First-principles data

DFT (r2SCAN) predicts that Sc8As3PTe4 (R-3m) has a volume per atom of 22.7 Å³/atom.
r2SCAN shifted to the HSE06 gap predicts that rhombohedral Sr4PdO6 (R-3c) has a photon energy hν at the 1 per micron onset of direct absorption of 3.62 eV, a theoretical onset–gap separation (E_onset − E_gap) of 0.29 eV, a photon energy hν at the 10 per micron onset of direct absorption of 3.89 eV, an α_dir(589 nm) of 0.00 per μm and a theoretical maximum power conversion efficiency of a 0.5 μm thick solar cell from direct absorption of 0.9 %.